Calculated properties

Cu2In2SSe3 (space group C2, monoclinic) | HSE06 | calculated energy band gap 1.0 eV [expt.: CuInS0.5Se1.5 (alloy, I-42d): band gap = 1.0 eV (film, spray pyrolysis)]
BeN2OSr3 (space group P4/mmm, tetragonal), (110)-oriented surface, 13.2 Å thick film | HSE06 | calculated energy band gap 1.8 eV
Mg2MnSe3 (space group Imm2, orthorhombic) | HSE06 (remark: not the ground state) | calculated energy band gap 2.8 eV
In4Sn (space group P4/nbm) | HSE06 | calculated energy band gap 0.0 eV
BaO4Pb3 (space group Pm, monoclinic) | vdW-DF-C09 | calculated energy band gap 2.0 eV
AsC2SnTa4 (space group P-6m2, hexagonal), (11-20)-oriented surface, 8.1 Å thick film | rev-vdW-DF2 | calculated energy band gap 0.0 eV
GeLaRu2Si (space group I4mm, tetragonal), (100)-oriented surface, 8.5 Å thick film | HSE12 | calculated energy band gap 0.0 eV
FTi (space group R-3m, rhombohedral), sheet, 2 monolayers | HISS | calculated energy band gap 0.0 eV
C2NTi6 (space group P4_2/mnm, tetragonal), (100)-oriented surface, 7.4 Å thick film | HISS | calculated energy band gap 0.0 eV
AlCaZn (space group Imm2, orthorhombic), (100)-oriented surface, 4.5 Å thick film | r²SCAN | calculated energy band gap 0.0 eV
AgMo3 (space group Cmmm, orthorhombic), (010)-oriented surface, 8.7 Å thick film | r²SCAN | calculated energy band gap 0.0 eV
AsBi2S2 (space group C2/m, monoclinic), (010)-oriented surface, 8.1 Å thick film | HISS (remark: doubtful: the gap is so narrow that the bands may be crossed or inverted) | calculated energy band gap 0.0 eV
Al3PdSr, (100) film, thickness ≈ 13 Å, Ga substituted for the outermost Al | HISS | calculated energy band gap 0.0 eV
AsBa2 (space group Fm-3m, cubic), (110)-oriented surface, 10.9 Å thick film | r²SCAN | calculated energy band gap 0.0 eV
Bi2PoSe2 (space group R3m, rhombohedral) | rVV10 | calculated energy band gap 0.3 eV
BaAl2Te4 (space group P4/nbm), (100) surface, 4.2 Å film | BLYP+D3 | calculated energy band gap 2.3 eV